Calculated properties

| formula | symmetry | case | method | computed energy gap [eV] | measured |
|---|---|---|---|---|---|
| Rb₂AuBr | R3̄m, #166 | in the Rb₂AuCl lattice | DFT-r2SCAN | 3.2 | - |
| ordered Si₀.₅Ge₀.₁₂₅Sn₀.₃₇₅ | P2, #3 | uniaxial strain ε = +2.4% along [001] | SOGGA | 0.0 | - |
| ordered Sn₀.₇₅Ge₀.₂₅O₂ | R3̄, #148 | - | DFT-HSE06 | 2.7 | - |
| WVMo2S8 | P-6m2 | on the lattice of WHfMo2S8 | HSE06+D3(BJ) | 0.0 | - |
| CuAu₂AsSe₄ | I4̄2m, #121 | - | DFT-HSE06 | 0.0 | - |
| WVS₃Se | P3m1, #156 | +1.5% biaxial strain in (0001), no Poisson relaxation | HSE06+D3(BJ) | 0.0 | - |
| AlSbO4 | Cmmm | - | r²SCAN0 | 5.0 | - |
| AlSb (aluminium antimonide) | - | +2% biaxial strain in (111), no Poisson relaxation | DFT-HSE06 | 1.5 | unstrained AlSb (F-43m): band gap = 1.62 eV (300 K) |